Calculated properties

Compound & Symmetry & Case & Theory & Theoretical band gap [eV] \\
\hline
K₂IClF₂ & I4mm, no. 107 & - & r²SCAN-L & 1.77 \\
(001) Cu₂NiTi surface & P4/nmm, no. 129 & 10.4 Å slab & LDA & 0.00 \\
(112̄0) AlGa₂BAs₄ surface & R3m, no. 160 & 7.7 Å slab & HSE06 & 1.52 \\
Ir₂V₃Nb₂Zr & C2, no. 5 & - & MS2 & 0.00 \\
(010) HgCsFCl₂ surface & P2₁/m, no. 11 & 11.2 Å slab & LDA & 2.62 \\
(101̄0) Ni₂ScSb surface & P6₃/mmc, no. 194 & 7.2 Å slab & PBEsol & 0.00 \\
(101̄0) AlMn₃Nb₂ surface & P6₃/mmc, no. 194 & 12.5 Å slab & PBEsol & 0.00 \\
CuSnSb & F-43m & - & HSE06 & 0.00 \\
LaPtAlSi2 & I4mm & (100) surface, 8.7 Å film & HSE06 & 0.00 \\
LuWN3 & R3c & - & HSE06 & 2.58 \\
CaPdAuGa2 & P4/nmm & (100) surface, 6.3 Å film & HISS & 0.00 \\
MoTa₄ & - & film with its surfaces parallel to the (100) planes, ≈11-Å-thick layer, film plane {210} in the underlying cubic frame, outermost Ta exchanged for Nb & HISS & 0.00 \\